crystal  space group  case  functional  E_vac − E_F [eV]
Ca6Zn2N  Fm-3m  (2 1 1) surface plane  DFT (r2SCAN)  2.98
TiFePt2  P4/mmm  (2 1 2) surface plane  DFT (r2SCAN)  4.48